Calculated properties

| Crystal | Space group | System | Functional | Remark | Result |
|---|---|---|---|---|---|
| Cs11Sb3O13 | P1 | - | r²SCAN | - | volume 28.4 Å³ per atom |
| rhombohedral BaBON(11-20) surface | R3c | - | r²SCAN | a learned potential puts a cut that couldn't be used 0.08 J/m² lower | semilocal ionization energy 2.12 eV; semilocal electron affinity χ = E_vac − EC -1.17 eV |
| cubic Zr2N(1 1 1) surface | Fd-3m | - | r²SCAN | - | E_surf 2.03 J/m2 |
| trigonal Mg7Be16N15 | P-31m | neutral vacancy on the nitrogen sublattice | r²SCAN | - | vacancy-induced change in total magnetic moment 1 μ_B |
| Ac2Ti2O7 | Cmc21 | - | r²SCAN | - | E_f -3.64 eV/atom |
| hexagonal CuSc3SiS7 | P6_3 | - | HSE06 | - | calculated VBM–CBM gap 2.56 eV |
| tetragonal Ba6Zn2Ta3WO18(1 1 4) surface | I4/mmm | - | r²SCAN | - | E_surf 1.07 J/m2 |
| Mg15BeGe16Sb31P | P1 | - | HSEsol | - | E_f -0.10 eV/atom |
| monoclinic LiB4 | P2/m | - | r²SCAN | - | bulk modulus B 134 GPa |
| Na3C6(BH4) | P-3m1 | no spin | r2SCAN+rVV10 | - | calculated VBM–CBM gap 0.00 eV |
| rhombohedral Be2Al3As3Te2 | R3m | - | r²SCAN | - | volume 22.8 Å³ per atom |
| monoclinic Li4Ca2MgSi2N6 | C2/m | - | HSEsol | - | total magnetic moment per atom 0.00 μB/atom |
| triclinic Ta48AuGe15 | P1 | - | r²SCAN | - | E_f -0.30 eV/atom |
| Rb2PdTe2 | Immm | (110) surface | r2SCAN+rVV10 | - | ionization potential 3.53 eV |
| trigonal PdSn4 | P3_121 | - | r²SCAN | - | total magnetic moment per atom 0.00 μB/atom |
| orthorhombic LiNiPO4 | Cmcm | - | r2SCAN+U+rVV10 | - | E_f -2.25 eV/atom |
| tetragonal Ni13Pd4PtIn6N4 | P4/mmm | - | r²SCAN | - | E_f -0.20 eV/atom |
| Be2Ti3O8 | Cmce | - | r²SCAN | - | total magnetic moment per atom 0.00 μB/atom |
| orthorhombic KC2Sb | Cmcm | - | r²SCAN | - | total magnetic moment per atom 0.00 μB/atom |
| CaCdHfS4 | P4122 | - | r²SCAN | - | ρ 4.54 g cm⁻³; decomposition energy ΔEd (compound minus competing phases) 26 meV atom⁻¹; cohesive energy 4.73 eV/atom |
| orthorhombic Ni6IrZn3Ga2(0 1 0) surface | Pmmm | spin polarization neglected | r²SCAN | - | E_surf 2.01 J/m2 |
| orthorhombic Na2Si4O9 | Ccc2 | - | HSE06 | - | calculated minimum direct energy gap 6.76 eV |
| Pt2MoP7F24 | R3m | (21-31) surface | r2SCAN+rVV10 | - | E_surf 0.13 J/m2 |
| rhombohedral K3H(CO3) | R-3c | (10-14) slab | r2SCAN+rVV10 | - | ionization potential 3.09 eV |